DFT results

Compound & Space group & Case & Functional & Remark & Result \\
\hline
CH2CHCHN(CH2)CH2_ad → CH2NCH2_ad + CH2CHCH_ad on O-precovered NiSi2(111) (Si-term., 7.8 O_ad/nm²) & - & slab cell with a surface area of 1.15 nm² & harmonic transition-state theory on rev-vdW-DF2 & this method missed its lab check on clean surfaces' barriers; the surface itself rearranges; the layer rearranges into a lower form than its reference; an adsorbed state may be short-lived; the layer has a lower arrangement that the search missed; counts from the reactant's rearranged layer; the search may have missed a lower arrangement of the layer; may include a further rebuilding of the surface & log10 of the forward rate constant in s⁻¹ (200 °C) -1.9; log10 of the forward rate constant in s⁻¹ (300 °C) 0.8; log10 of the forward rate constant in s⁻¹ (400 °C) 2.7 \\
Rh & Fm-3m & Ti-C pair (Ti on Rh's site and interstitial C), 108-site supercell, 3.36 Å apart, sharing 3 host neighbours, C beside 6 Rh & r2SCAN meta-GGA & - & change in the relaxation volume on pairing -0.2 Å³; largest displacement of a host atom 0.10 Å; Bader charge of Ti 1.53 e; shortest Ti-Rh distance 2.65 Å; displacement of Ti off the lattice site 0.05 Å; Bader charge of C -0.56 e \\
bare Ir(111) & - & band of the symmetric C-H stretch of CH3 bonded to Pt (3 modes per cell) at the reacting site after the step Pt(MeCp)Me3 → C9H15Pt* + H* (Pt(MeCp)Me3 dissociates at a C-H bond of the ring's methyl), 1.0 nm² cell & r²SCAN+rVV10 & the product may have lower forms & mean length of the stretching bonds 1.092 Å; Cartesian force constant between the bond's two atoms (along the bond) 30.6 eV/Å² \\
zinc-blende SiGe & F-43m, cubic & Pd substitutional on Si, an ordered alloy, charge -1, spin 1/2, about C1 symmetry, nucleus: Si with 4 Ge at 2.39 to 2.41 Å, 3.91 Å from the atom with the most spin & DD-PBE0 on HSE06 geometries & not the lowest state that a search found; the ground state is unsure; sensitive to the k-mesh & net spin on the atom (in its Voronoi cell) 0.027 electrons \\
HfSiO4 & I41/amd & P on Si's site next to a vacancy of O, charge -1, atom: P with 2 O at 1.65 Å and 1 Si at 2.36 Å, part of the defect & r²SCAN ΔSCF & such values missed their lab check, which had only other elements & core-level P 2p binding-energy shift (relative to P on Si's site at charge +1) -4.54 eV; initial-state part of the P 2p shift (relative to P on Si's site at charge +1) -3.62 eV; final-state (screening) part of the P 2p shift (relative to P on Si's site at charge +1) -0.92 eV \\
lone Ir ad-atom on Co(10-10) & - & - & transition-state theory on r²SCAN+rVV10 with RPBE's prefactor & this method missed its lab check on barriers; the search for paths was incomplete; only a scale, as the barrier is under 3 kT & rate per path of hopping in the easiest direction (400 °C) 2e+11 s⁻¹ \\
B4 zinc oxide & - & Na substitutional on Zn adjacent to a Cu substitutional on Zn, charge -1, spin 1/2, about Cs symmetry, nucleus: Na with 4 O at 2.18 to 2.22 Å, part of the defect, 3.11 Å from the atom with the most spin & DD-PBE0 on HSE06 geometries & the isotropic part lacks core polarization & isotropic ²³Na hyperfine coupling a -0.55 MHz; axial ²³Na hyperfine coupling b (A∥ = a + 2b) 0.52 MHz \\
hydrogenated amorphous silicon carbonitride (SiCN:H) with 21% H (modelled as Si46N32C26H28) & - & reaction Si-N + HCl → Si-Cl + H-N of one molecule with one Si-N bond, at the bond with the lowest transition state found & PBE0-D3(BJ) on r²SCAN+rVV10 geometries & barely checked against measurements; the glass is a bond-switching model; this glass's gap and easiest reactions may be those of defects; probably about 0.2 eV too low, to judge by coupled cluster on molecules; the molecule may have easier ways to react; the attacked bond doesn't fully break & activation barrier (from the molecule's lowest state beside the bond) 0.18 eV \\
hexagonal gallium nitride & - & Tc substitutional on Ga, charge +1, spin 1/2, about Cs symmetry, nucleus: Ga with 4 N at 1.93 to 1.99 Å, 3.21 Å from the atom with the most spin, mean of 2 alike & DD-PBE0 on HSE06 geometries & the isotropic part lacks core polarization & isotropic ⁶⁹Ga hyperfine coupling a 74.2 MHz; axial ⁶⁹Ga hyperfine coupling b (A∥ = a + 2b) 5.51 MHz \\
(30-31)[1-210] symmetric tilt boundary in hexagonal close-packed Ru & - & mode I loading normal to the GB, 0 K, lateral lattice clamped, bicrystal with 60 sites, narrowest span 2.7 Å, interboundary distance 12 Å, 450 eV cutoff & r2SCAN meta-GGA & not checked against measurements; a lower structure of the boundary may exist; the cell's two boundaries interact; usually a few % past an instability & ideal tensile strength (the highest normal stress) 30.6 GPa \\
strontium and molybdenum co-doped o-HfO2 (Pbcn), dopant contents 6.25% Sr and 6.25% Mo of cation sites & - & cell and ions relaxed to zero stress, single Hf28Sr2Mo2O64 SQS cell & r²SCAN+rVV10 & not checked against measurements & energy relative to the polar Pca21 phase 34.4 meV per formula unit \\
Ga_Hf defect near the interface between amorphous HfO2 and the amorphous InGa3Zn2O8 beneath it & - & 1.5 Å from interface 2 in a-HfO2, coordinated by 6 O & HSE06 hybrid DFT & one site in one model; involves a charge at which the stack's own anions bond to each other; this method missed its lab check & transition level above valence band of amorphous InGa3Zn2O8 (+1/-1) 1.33 eV; transition level below conduction band of amorphous InGa3Zn2O8 (+1/-1) 1.53 eV; transition level above valence band of amorphous HfO2 (+1/-1) 1.26 eV; transition level below conduction band of amorphous HfO2 (+1/-1) 4.30 eV \\